DFT results

[DFT (r2SCAN)] orthorhombic GdPS (space group Pnma, no. 62), at 300 K: frequency below which phonons contribute 50% of κL = 64 cm⁻¹, frequency below which phonons contribute 90% of κL = 144 cm⁻¹